Computed values

Task: estimate the PBEsol result for Ba2CuZn4Ge3 (P-4m2, No. 115).
Answer: density of states within about 0.4 eV of the Fermi level 0.352 states/eV per atom

Task: estimate the HSE06 result for BaSr3In4As2P2 (I4mm) (1 + 1 superlattice).
Answer: calculated band gap 0.00 eV

Q: What does PET-OMat-S (machine-learned potential) give for Ti4GaCuZn6 (P2/c, No. 13) (superlattice with a 2 + 2 repeat)?
A: The bulk modulus is 102 GPa.

Q: What does TPSSh give for Cd2MgSe2Te (Imm2, No. 44)?
A: The calculated band gap is 1.72 eV.

Task: estimate the HSE06 result for ordered CaSn2Se1.5S1.5 (P2/m, No. 10) (superlattice with a 1 + 1 repeat).
Answer: electron effective mass 0.21 m_e

Task: estimate the r2SCAN result for Sr4RhAu (Pmmn, No. 59) (superlattice with a 2 + 2 repeat).
Answer: mean distance from Au to its 8 nearest neighbours 3.287 Å

Q: What does PBEsol give for AlGaTeSSe (Cc) (1 + 1 superlattice)?
A: The volume is 28.0 Å³/atom.

Q: What does r2SCAN give for TaMoCoRh (Pmmm, No. 47)?
A: The calculated band gap is 0.00 eV.

Task: estimate the WC result for B2 MgY (Pm-3m).
Answer: density of states within about 0.4 eV of the Fermi level 1.060 states/eV per atom

Q: What does PET-OMat-S (machine-learned potential) give for Mn2FeIr2CoAlGa (Pmm2, No. 25) (superlattice with a 1 + 1 repeat)?
A: The bulk modulus is 186 GPa.

Task: estimate the r2SCAN result for YNi2SiGe (Pma2) (2 + 2 superlattice).
Answer: density 6.705 g/cm³, mean distance to the nearest neighbour 2.455 Å, lattice constant a 5.649 Å, lattice constant b 9.500 Å, lattice constant c 5.667 Å and mean distance from Ge to its 4 nearest neighbours 2.372 Å

Task: estimate the r²SCAN+rVV10 result for ZrNiCuAl (P-3m1, No. 164).
Answer: calculated band gap 0.00 eV